Calculated properties

Formula & Symmetry & Case & Theory & Remark & Result \\
\hline
monoclinic hafnium(IV) oxide & P21/c & Hf interstitial, charge +1, spin 1/2, about C1 symmetry, nucleus: O with 4 Hf at 2.11 to 2.25 Å, 2.24 Å from the atom with the most spin & DD-PBE0 on HSE06 geometries & - & isotropic ¹⁷O hyperfine constant A_iso -4.99 MHz; anisotropic ¹⁷O hyperfine coupling constant b (A∥ = a + 2b) -2.12 MHz; eQV_zz/h at the ¹⁷O nucleus 2.19 MHz; ∫(ρ↑ − ρ↓) dV over the atom's Voronoi cell 0.036 electrons \\
alpha-quartz SiO2 & P3221 & F on O's site next to interstitial H, charge -1, spin 1/2, about C1 symmetry, nucleus: O with 2 Si at 1.60 to 1.66 Å, 1.66 Å from the atom with the most spin & hybrid DFT (HSE06) & this charge is never the stable one & isotropic ¹⁷O hyperfine constant A_iso -53.7 MHz; anisotropic ¹⁷O hyperfine coupling constant b (A∥ = a + 2b) -13.8 MHz; eQV_zz/h at the ¹⁷O nucleus -4.78 MHz; nuclear quadrupole coupling asymmetry η 0.41; ∫(ρ↑ − ρ↓) dV over the atom's Voronoi cell 0.086 electrons; N_s↑ − N_s↓ in the atom's PAW sphere 0.006 electrons \\
alpha-aluminum(III) oxide & - & Si-vacancy pair (Si_Al–V_Al), charge 0, spin 1, about C1 symmetry, nucleus: O with 3 Al at 1.77 to 1.85 Å, 3.11 Å from the atom with the most spin & DD-PBE0 on HSE06 geometries & - & isotropic ¹⁷O hyperfine constant A_iso -4.66 MHz; anisotropic ¹⁷O hyperfine coupling constant b (A∥ = a + 2b) -3.00 MHz; ∫(ρ↑ − ρ↓) dV over the atom's Voronoi cell 0.034 electrons \\